According to PBEsol ΔSCF on r2SCAN+rVV10 geometries, a C atom (in C6H16NSi; bonded to 3 H and Si; one of 2 alike) of the adsorbed product of the step O-H* + SiMe3(NEt2) → O-SiMe2(NEt2)* + CH4 on SiO2 (amorphous, 4.1 surface OH per nm²) (adsorbate coverage of 0.69 per nm²) (remark: not checked against measurements; one small patch, and a learned potential made the glass; the surface is metastable, as it has a lower form; the product may have lower forms) has a core-level C 1s binding-energy shift (relative to C bonded to 3 H and Si in gaseous SiMe3(NEt2)) of 0.21 eV.